First-principles data

Crystal & Space group & System & Functional & Result \\
\hline
tetragonal IrRe$_{3}$ & I4/mmm & +1% (001) biaxial strain & MACE-MPA-0 (machine-learned potential) & strain-induced change in total energy 5.361 meV atom⁻¹; average in-plane stress (σ$_{xx}$ + σ$_{yy}$)/2 (tensile > 0) 5.710 GPa \\
rutile (O$_{2}$Ti) & - & -2% [001] uniaxial strain & MACE-MPA-0 (machine-learned potential) & strain-induced change in total energy 4.759 meV atom⁻¹; σ (uniaxial, tension positive) -7.193 GPa \\
rhombohedral Sb$_{2}$Se$_{2}$Te & R3m & +2% (0001) biaxial strain & PBE+D3(BJ) & strain-induced change in total energy 5.567 meV atom⁻¹; average in-plane stress (σ$_{xx}$ + σ$_{yy}$)/2 (tensile > 0) 1.587 GPa \\
monoclinic RhRu$_{2}$ & C2/c & +1.2% [001] uniaxial strain & PET-OMat-S (machine-learned potential) & strain-induced change in total energy 2.112 meV atom⁻¹; σ (uniaxial, tension positive) 3.988 GPa \\
CaCdBr4 & P2/m & -1.5% uniaxial strain along [001] & PBE+D3(BJ) & strain-induced change in total energy 0.685 meV atom⁻¹; σ (uniaxial, tension positive) -0.480 GPa \\
GeSb$_{2}$Se$_{4}$ & - & two-dimensional (2D) nanosheet, +4.8% in-plane biaxial strain & rev-vdW-DF2 & strain-induced change in total energy 29.46 meV atom⁻¹; mean normal membrane stress (tension positive) 4.714 N/m \\
CuInTe2 & I-42d & -0.75% biaxial strain in the (100) plane & SevenNet-l3i5 (machine-learned potential) & strain-induced change in total energy 0.520 meV atom⁻¹; average in-plane stress (σ$_{xx}$ + σ$_{yy}$)/2 (tensile > 0) -0.358 GPa \\
orthorhombic O$_{6}$Si$_{2}$Zr & C222 & -1.5% (100) biaxial strain & GGA-PBEsol & strain-induced change in total energy 3.669 meV atom⁻¹; average in-plane stress (σ$_{xx}$ + σ$_{yy}$)/2 (tensile > 0) -2.082 GPa \\